Calculated properties

With r²SCAN, we obtain for CaPtH6 (R-3m) a ΔH_f of -0.46 eV per atom.
Calculations on Sr2Rh5B4 (Fmmm) with r²SCAN yield a density of 7.75 g/cm³, a cohesive energy per atom of 5.67 eV per atom and a total DOS at the Fermi energy of 0.432 per eV per atom.